DFT results

Compound  Space group  System  Functional  Remark  Result
dried amorphous SiO2, with strained, exposed Si and 1.4 free OH per nm²  -  surface Si atom (bonded to 4 O, and to N of the adsorbate; 1.5 Å below the adsorbate-free surface's top heavy atom) beside intact adsorbed 1,2,4-triazole, coverage 0.69 per nm²  r²SCAN on r²SCAN+rVV10 geometries  one small patch, and a learned potential made the glass; the surface is metastable, as it has a lower form  Si Bader charge (ground state) 3.21 e; Si Bader charge (core-hole state, incl. hole charge) 3.32 e
cyclo-C(CH2)CCCCHCH adsorbed on Ru(10-15)  -  -  RPBE//rev-vdW-DF2  the same calculation in rev-vdW-DF2 missed its lab check  formation energy (reference species: CH4(g), H2(g)) 9.04 eV
amorphous oxide with a metal composition of In:Ga:Zn = 2:2:1  -  O atom (bonded to 2 In and 1 Ga; 2.56 Å from the defect) at interstitial H (charge -1; as H on metal; nearest metals In at 1.8 Å, Ga at 1.9 Å, Zn at 3.3 Å, In at 3.4 Å and In at 3.4 Å)  HSE06 on r²SCAN geometries  such values missed their lab check; a learned potential made the glass; usually not the lowest form at this charge; includes a lasting rearrangement of the glass  ¹⁷O quadrupole coupling C_Q (eQV_zz/h) 5.61 MHz
*CH3CH → *CH3C + *H on NbSi2(10-12) (Si-terminated)  -  -  harmonic transition-state theory on r²SCAN+rVV10//rev-vdW-DF2  the same calculation in rev-vdW-DF2 missed its lab check on barriers  log10 k_fwd (s⁻¹) at 200 °C 8.2; log10 k_fwd (s⁻¹) at 300 °C 9.1; log10 k_fwd (s⁻¹) at 400 °C 9.7; log10(k_rev/s⁻¹) at 300 °C, per site at unit coverages 6.3
amorphous oxide with a metal composition of In:Ga:Zn = 3:1:2  -  In atom (bonded to 5 O at 2.04 to 2.45 Å), defect-free, quenched sample 6  r²SCAN with semicore states  such values missed their lab check, which had only other elements; a learned potential made the glass  ¹¹⁵In quadrupolar coupling constant C_Q -300 MHz
aluminium nitride  P63mc, hexagonal  ordered alloy with P substituting for 1 of 8 N atoms, wurtzite structure, neutral Al8N7P cell of symmetry P3m1, in tension along [0001], other stresses relaxed  DFT-r2SCAN  -  dilatation at 1% applied strain in tension 0.6 %; dilatation at 2.5% applied strain in tension 1.6 %; dilatation at 5% applied strain in tension 3.3 %; dilatation at 7.5% applied strain in tension 5.1 %; dilatation at 10% applied strain in tension 7.0 %; dilatation at 11.2% applied strain in tension 8.0 %
bare TiN(100) surface  -  reaction [C2H3O2]* + MoCl5 → Cl* + [C2H3O2]MoCl4* at a full inhibitor layer of acetic acid (bound by AcOH → C2H3O2* + ½ H2; 5.6 per nm²), 1.78 nm² cell  r²SCAN+rVV10  not checked against measurements; from a constrained structure, not a true saddle  apparent activation energy relative to the separated reactants -1.32 eV
transition structure for formation of SiCl3CH2CH3 and AlH(C2H5)2 via gas-phase ligand exchange of SiHCl3 with Al(C2H5)3  -  singlet path  ωB97X-D3(BJ)  -  Si-H distance (breaking bond) 1.59 Å; Mayer bond order of the scissile silicon–hydrogen bond 0.54; Al-C distance (breaking bond) 2.11 Å; Mayer bond order of the scissile aluminum–carbon bond 0.49; Si···C separation in the nascent bond 2.15 Å; MBO of the forming Si–C bond 0.64